Compound & Space group & System & Method & Remark & ²⁷Al nuclear quadrupole coupling constant (NQCC) [MHz] & net unpaired spin inside the atomic Voronoi polyhedron [electrons] \\
\hline
α-Al2O3 & R-3c & Si on Al's site next to interstitial O, charge 0, spin 1/2, about C1 symmetry, nucleus: Al with 6 O at 1.83 to 2.06 Å, 2.31 Å from the atom with the most spin & DD-PBE0 on HSE06 geometries & this charge is never the stable one & 4.63 & -0.009 \\
AlN & - & Ga on the Al site next to the Al vacancy, charge 0, spin 3/2, about Cs symmetry, nucleus: Al with 4 N at 1.86 to 1.89 Å, 1.86 Å from the atom with the most spin, mean of 2 alike, the higher in isotropic coupling's size of 2 such & PBEsol on HSE06 geometries & - & -2.98 & 0.002 \\